Simulation summary

| Compound | Space group | Case | Method | Result | measured |
|---|---|---|---|---|---|
| VAg3La2Ca3F18 | Pm | - | DFT (r2SCAN) | formation energy from the elements -3.44 eV per atom | - |
| Ga8PdSc2 | P4/mmm | (113)-oriented surface | DFT (r2SCAN) | surface energy γ 0.88 J/m² | - |
| Ga2GeO5 | P-1 | - | r2SCAN+rVV10 | ρ_calc 5.80 g/cm3; energy relative to competing phases 18 meV per atom; cohesive energy E_c 5.08 eV per atom | Ga2GeO5 (Pnnm): density 4.98 g/cm³ |
| TaGe | Pnma | (210)-oriented surface | DFT (r2SCAN) | surface energy γ 0.85 J/m² | - |